DFT results

Crystal; Space group; Case; Functional; Computed E_LUMO − E_HOMO [eV]
CaAgP; P-62m; neutral Ca self-interstitial (Caᵢ), simulation box of 27 atoms; GGA-PBEsol; 0.301
Ga₃Al₂NP₄; R3m; -; r²SCAN+D4; 0.000
wurtzite Si₀.₅Ge₀.₅; -; As atom occupying a Ge lattice site (AsGe), 25% As doping; PBE0; 0.000
ScGe2SbSe5; -; Bi substituting for Se (next to 6 Ge) in a sheet, 20% Bi; GGA-PBE; 0.000